Formula & Symmetry & Case & Functional & Remark & Highest phonon wavenumber at q = 0 (without LO–TO splitting) [cm-1] \\
\hline
La4SnPb3O4 & I4mm & - & DFT-PBEsol & without LO-TO splitting & 497 \\
Pb3Zn2Se5 & R3m & +1% biaxial strain in the (0001) plane & rVV10 & without LO-TO splitting & 225 \\